Simulation summary

compound & space group & system & theory & remark & energy of formation [eV] \\
\hline
RuPt$_{6}$Pd & P4/mmm & neutral platinum-site vacancy (next to 2 Pd, 8 Pt and 2 Ru), 32-atom cell, from the pure elements & HSE06 hybrid DFT & doubtful: it includes the strain energy of another functional's geometry & 1.24 \\